Computed values

At the HSE level, the (11-20) surface of Ba4SSe3 in R-3m (6.9 Å film) shows an E_vac − E_VBM of 3.99 eV.
At the r²SCAN level, a sheet of ZrTi2Sn2Se10 shows a lattice constant a of 3.728 Å, a b lattice parameter of 32.51 Å and a height difference Δz between the highest and lowest atoms of 3.239 Å.
According to r²SCAN, a (100)-oriented Ta₅W surface in Cmmm (13.8 Å thick film) has a work function Φ of 4.83 eV.
According to PBEsol+DMFT, a (0001)-oriented Fe₂Ni₇ surface in P3̄1m (6.0 Å thick film) has a largest local d moment surviving at long times in the paramagnet of 2.358 Bohr magnetons and a maximum instantaneous local moment of a d shell of 2.644 Bohr magnetons.